Calculated properties

At the PET-OMAD-S (machine-learned potential) level, PbSn2Se2Te (P3m1) shows a bulk modulus K of 47 GPa. According to revPBE0+SOC, RbNaCdSnS4 (I-4) has a calculated VBM–CBM gap of 3.8 eV.